We ran r²SCAN on PbHg4S5 (I-4m2) and found that its mean electron effective mass is 0.15 m_e.

When Ta2MoO8 (Cmm2) is calculated with SCAN (remark: doubtful), the mean electron effective mass is 3.22 m_e.

When Mg4HfSiO8 (P3m1) is calculated with rMS-RPBEl, the mean electron effective mass is 0.42 m_e.

When Cs2PdF3Br (Amm2) is calculated with GGA-PBEsol (remark: doubtful), the mean electron effective mass is 2.09 m_e.